Calculated properties

[HISS] GaN, complex formed by a missing Ga atom and the F interstitial (v(Ga)–F(i)), net magnetization 0 μB (q = -2), 1 μB (q = -3) (remark: a lower electronic state was found; one charge is never the lowest (negative U); from an extrapolated curve; such values missed their lab check): ΔE_rel at q = -3, initial geometry q = -2 = 4.69 eV
[r2SCAN] 4H-SiC (P6_3mc), Al atom occupying a C lattice site (AlC), k configuration on the C sublattice, M(q = +4) = 1 μ_B, M(q = +3) = 2 μ_B (remark: it has rearranged away from the named sites; the spin is unsure; a lower electronic state was found; one charge would lose its carrier to a band; such values missed their lab check): ΔE_rel at q = +3, initial geometry q = +4 = 1.04 eV
[r2SCAN] diamond cubic Si (Fd-3m), interstitial F next to interstitial O, net spin 1 μB at charge 0 and 0 μB at charge -1, in a metastable form at charge 0 (remark: one charge is never the lowest (negative U); from an extrapolated curve; such values missed their lab check): ΔE_rel at q = 0, initial geometry q = -1 = 0.17 eV, Huang–Rhys S of the final charge state 0 after a vertical transition at the geometry of charge state -1 = 7.2
[HSE06] diamond-cubic Ge (Fd-3m), Al on Ge's site next to N on Ge's site, net spin 0 μB at charge 0 and 1 μB at charge -1 (remark: one charge is never the lowest (negative U); such values missed their lab check): ΔE_rel at q = 0, initial geometry q = -1 = 0.56 eV, Huang–Rhys S of the final charge state 0 after a vertical transition at the geometry of charge state -1 = 24, effective phonon energy ħΩ in charge state 0, along the 0/-1 configuration coordinate = 24 meV, effective phonon energy ħΩ in charge state -1, along the 0/-1 configuration coordinate = 11 meV
[HISS] GaP, P antisite on the Ga site (PGa), net magnetization 1 μB (q = +1), 0 μB (q = 0) (remark: such values missed their lab check): ΔE_rel at q = +1, initial geometry q = 0 = 1.48 eV, ΔE_rel at q = 0, initial geometry q = +1 = 0.38 eV
[HSE06] quartz (SiO2) (P3_221), complex formed by an Al atom occupying a Si lattice site and a Zr atom occupying a Si lattice site (AlSi–ZrSi), total magnetic moment 2 μB for q = +1 and 1 μB for q = 0, metastable configuration at q = 0 (remark: it has rearranged away from the named sites; the same atoms are lower as another defect; such values missed their lab check): ΔE_rel at q = 0, initial geometry q = +1 = 2.83 eV
[HISS] rutile SnO2, Ir atom occupying a Sn lattice site (IrSn), net magnetization 1 μB (q = +2), 2 μB (q = +1) (remark: such values missed their lab check): ΔE_rel at q = +2, initial geometry q = +1 = 0.79 eV, Huang–Rhys S of the final charge state +2 after a vertical transition at the geometry of charge state +1 = 16, effective phonon energy ħΩ in charge state +2, along the +2/+1 configuration coordinate = 40 meV, ΔE_rel at q = +1, initial geometry q = +2 = 0.89 eV, Huang–Rhys S of the final charge state +1 after a vertical transition at the geometry of charge state +2 = 17, effective phonon energy ħΩ in charge state +1, along the +2/+1 configuration coordinate = 44 meV
[HSE06] cubic ordered Ga0.875Al0.125As (F-43m), Rh atom occupying a Ga lattice site (RhGa), chemically ordered alloy, 4a site, 4 As neighbors, mean bond length 2.46 Å (remark: unreliable, as a larger cell changes the relaxation energy greatly): relaxation energy for hole capture in charge state -1 = 0.13 eV, mean phonon energy ħω for hole capture at q = -1 = 24 meV
[HSE06] α-Al2O3, complex formed by a La atom occupying an Al lattice site and a missing O atom (LaAl–VO), total magnetic moment 0 μB for q = +2 and 1 μB for q = +1, metastable configuration at q = +1 (remark: such values missed their lab check): ΔE_rel at q = +2, initial geometry q = +1 = 1.46 eV, Huang–Rhys S of the final charge state +2 after a vertical transition at the geometry of charge state +1 = 25, effective phonon energy ħΩ in charge state +2, along the +2/+1 configuration coordinate = 50 meV, ΔE_rel at q = +1, initial geometry q = +2 = 1.44 eV, Huang–Rhys S of the final charge state +1 after a vertical transition at the geometry of charge state +2 = 24, effective phonon energy ħΩ in charge state +1, along the +2/+1 configuration coordinate = 50 meV
[DD-r2SCAN] sinoite (Si2N2O), Cr atom occupying a Si lattice site (CrSi), net magnetization 3 μB (q = -3), 4 μB (q = -4) (remark: one charge is never the lowest (negative U); the same atoms are lower as another defect; the spin is unsure; an unsure charge correction; such values missed their lab check): ΔE_rel at q = -3, initial geometry q = -4 = 0.87 eV, Huang–Rhys S of the final charge state -3 after a vertical transition at the geometry of charge state -4 = 15, effective phonon energy ħΩ in charge state -3, along the -3/-4 configuration coordinate = 47 meV, ΔE_rel at q = -4, initial geometry q = -3 = 0.84 eV, Huang–Rhys S of the final charge state -4 after a vertical transition at the geometry of charge state -3 = 15, effective phonon energy ħΩ in charge state -4, along the -3/-4 configuration coordinate = 45 meV
[DD-r2SCAN] monoclinic ZrO2 (P21/c), Ga on Zr's site, net spin 1 μB at charge 0 and 0 μB at charge -1 (remark: the same atoms are lower as another defect; from an extrapolated curve; such values missed their lab check): ΔE_rel at q = 0, initial geometry q = -1 = 1.32 eV, Huang–Rhys S of the final charge state 0 after a vertical transition at the geometry of charge state -1 = 37
[HISS] baddeleyite-type HfO2, complex formed by a N atom occupying an O lattice site and a Ta atom occupying a Hf lattice site (NO–TaHf), O site with 3 Hf ligands, mean bond length 2.08 Å, net spin moment 1 μB when the charge is +3 and 0 μB when it is +2, metastable geometry at charge +3 (remark: one charge is never the lowest (negative U); the pair isn't bound at some charges; such values missed their lab check): ΔE_rel at q = +3, initial geometry q = +2 = 1.44 eV, Huang–Rhys S of the final charge state +3 after a vertical transition at the geometry of charge state +2 = 36, effective phonon energy ħΩ in charge state +3, along the +3/+2 configuration coordinate = 36 meV, ΔE_rel at q = +2, initial geometry q = +3 = 1.46 eV, Huang–Rhys S of the final charge state +2 after a vertical transition at the geometry of charge state +3 = 35, effective phonon energy ħΩ in charge state +2, along the +3/+2 configuration coordinate = 37 meV
[DD-r2SCAN] cubic Y2O3 (Ia-3), Si atom occupying an Y lattice site (SiY), Y site with 6 O ligands, mean bond length 2.28 Å, net spin moment 1 μB when the charge is 0 and 0 μB when it is -1, metastable geometry at charge 0 (remark: it has rearranged away from the named sites; one charge is never the lowest (negative U); such values missed their lab check): ΔE_rel at q = 0, initial geometry q = -1 = 1.52 eV, Huang–Rhys S of the final charge state 0 after a vertical transition at the geometry of charge state -1 = 34, effective phonon energy ħΩ in charge state 0, along the 0/-1 configuration coordinate = 41 meV, ΔE_rel at q = -1, initial geometry q = 0 = 1.52 eV, Huang–Rhys S of the final charge state -1 after a vertical transition at the geometry of charge state 0 = 32, effective phonon energy ħΩ in charge state -1, along the 0/-1 configuration coordinate = 44 meV
[HSE06] zinc-blende GaAs (F-43m), Si on As's site next to a vacancy of Ga, net spin 0 μB at charge 0 and 1 μB at charge -1 (remark: it has rearranged away from the named sites; the same atoms are lower as another defect; one charge is never the lowest (negative U); such values missed their lab check): ΔE_rel at q = -1, initial geometry q = 0 = 0.56 eV
[DD-r2SCAN] MgO, Pb atom occupying a Mg lattice site (PbMg), net magnetization 0 μB (q = +2), 1 μB (q = +1) (remark: such values missed their lab check): ΔE_rel at q = +2, initial geometry q = +1 = 1.53 eV, Huang–Rhys S of the final charge state +2 after a vertical transition at the geometry of charge state +1 = 18, effective phonon energy ħΩ in charge state +2, along the +2/+1 configuration coordinate = 82 meV, ΔE_rel at q = +1, initial geometry q = +2 = 1.64 eV, Huang–Rhys S of the final charge state +1 after a vertical transition at the geometry of charge state +2 = 20, effective phonon energy ħΩ in charge state +1, along the +2/+1 configuration coordinate = 82 meV
[HISS] monoclinic InGaZnO4 (P2/m), complex formed by a Sn atom occupying a Ga lattice site and the F interstitial (Sn(Ga)–F(i)), ordered cations, spin moment of 1 μB in the +1 charge state and 0 μB in the 0 charge state (remark: such values missed their lab check): ΔE_rel at q = 0, initial geometry q = +1 = 2.06 eV
[HSE06] ZnO, Sn atom occupying a Zn lattice site (SnZn), net magnetization 0 μB (q = +2), 1 μB (q = +1) (remark: from an extrapolated curve; such values missed their lab check): ΔE_rel at q = +1, initial geometry q = +2 = 0.36 eV, Huang–Rhys S of the final charge state +1 after a vertical transition at the geometry of charge state +2 = 8.4
[DD-r2SCAN] monoclinic Ga2O3, complex formed by a Li atom occupying a Ga lattice site and a missing O atom (LiGa–VO), Ga site: 4-fold O coordination, mean distance 1.84 Å, O site: 3-fold Ga coordination, mean distance 1.91 Å, net moment 1 μB (q = +1) and 0 μB (q = 0) (remark: such values missed their lab check): ΔE_rel at q = +1, initial geometry q = 0 = 1.30 eV, Huang–Rhys S of the final charge state +1 after a vertical transition at the geometry of charge state 0 = 32, effective phonon energy ħΩ in charge state +1, along the +1/0 configuration coordinate = 36 meV, ΔE_rel at q = 0, initial geometry q = +1 = 1.46 eV, Huang–Rhys S of the final charge state 0 after a vertical transition at the geometry of charge state +1 = 32, effective phonon energy ħΩ in charge state 0, along the +1/0 configuration coordinate = 41 meV
[r2SCAN] beta-Si3N4, complex formed by a Hf atom occupying a Si lattice site and a missing N atom (HfSi–VN), N site with 3 Si ligands, mean bond length 1.73 Å, net spin moment 1 μB when the charge is +2 and 0 μB when it is +1 (remark: one charge is never the lowest (negative U); one charge would lose its carrier to a band; such values missed their lab check): ΔE_rel at q = +1, initial geometry q = +2 = 1.69 eV
[r2SCAN] zinc-blende SiGe (F-43m), vacancy of Ge next to interstitial H, an ordered alloy, net spin 1 μB at charge 0 and 0 μB at charge -1 (remark: the same atoms are lower as another defect; the spin is unsure; a lower electronic state was found; from an extrapolated curve; such values missed their lab check): ΔE_rel at q = 0, initial geometry q = -1 = 0.25 eV, Huang–Rhys S of the final charge state 0 after a vertical transition at the geometry of charge state -1 = 20
[HISS] AlN, Co atom occupying an Al lattice site (CoAl), net magnetization 4 μB (q = 0), 3 μB (q = -1) (remark: such values missed their lab check): ΔE_rel at q = 0, initial geometry q = -1 = 0.73 eV, Huang–Rhys S of the final charge state 0 after a vertical transition at the geometry of charge state -1 = 8.3, effective phonon energy ħΩ in charge state 0, along the 0/-1 configuration coordinate = 81 meV, ΔE_rel at q = -1, initial geometry q = 0 = 0.73 eV, Huang–Rhys S of the final charge state -1 after a vertical transition at the geometry of charge state 0 = 8.6, effective phonon energy ħΩ in charge state -1, along the 0/-1 configuration coordinate = 78 meV
[HISS] InP, Mo atom occupying an In lattice site (MoIn), net magnetization 2 μB (q = +1), 1 μB (q = 0) (remark: such values missed their lab check): ΔE_rel at q = +1, initial geometry q = 0 = 0.11 eV, Huang–Rhys S of the final charge state +1 after a vertical transition at the geometry of charge state 0 = 5.0, effective phonon energy ħΩ in charge state +1, along the +1/0 configuration coordinate = 18 meV, ΔE_rel at q = 0, initial geometry q = +1 = 0.11 eV, Huang–Rhys S of the final charge state 0 after a vertical transition at the geometry of charge state +1 = 5.0, effective phonon energy ħΩ in charge state 0, along the +1/0 configuration coordinate = 19 meV
[DD-r2SCAN] C (Fd-3m), O on C's site, net spin 0 μB at charge +2 and 1 μB at charge +1 (remark: such values missed their lab check): ΔE_rel at q = +2, initial geometry q = +1 = 0.40 eV, Huang–Rhys S of the final charge state +2 after a vertical transition at the geometry of charge state +1 = 9.7, effective phonon energy ħΩ in charge state +2, along the +2/+1 configuration coordinate = 42 meV, ΔE_rel at q = +1, initial geometry q = +2 = 0.90 eV, Huang–Rhys S of the final charge state +1 after a vertical transition at the geometry of charge state +2 = 11, effective phonon energy ħΩ in charge state +1, along the +2/+1 configuration coordinate = 81 meV
[r2SCAN] ordered Hf0.5Zr0.5O2 (Pc), complex formed by a Ga atom occupying a Hf lattice site and a missing O atom (GaHf–VO), 2Hf+1Zr-coordinated O site (mean 2.11 Å), net spin polarization 1 μB in the +2 charge state and 0 μB in the +1 charge state (remark: one charge would lose its carrier to a band; from an extrapolated curve; such values missed their lab check): ΔE_rel at q = +2, initial geometry q = +1 = 0.97 eV, Huang–Rhys S of the final charge state +2 after a vertical transition at the geometry of charge state +1 = 32
[HISS] tetragonal SrTiO3, Ni atom occupying a Ti lattice site (NiTi), net magnetization 1 μB (q = -1), 2 μB (q = -2) (remark: one charge is never the lowest (negative U); a lower electronic state was found; depends on the cell's size; may include a distortion of the host itself; such values missed their lab check): ΔE_rel at q = -1, initial geometry q = -2 = 1.25 eV, Huang–Rhys S of the final charge state -1 after a vertical transition at the geometry of charge state -2 = 31, effective phonon energy ħΩ in charge state -1, along the -1/-2 configuration coordinate = 33 meV, ΔE_rel at q = -2, initial geometry q = -1 = 1.45 eV, Huang–Rhys S of the final charge state -2 after a vertical transition at the geometry of charge state -1 = 34, effective phonon energy ħΩ in charge state -2, along the -1/-2 configuration coordinate = 38 meV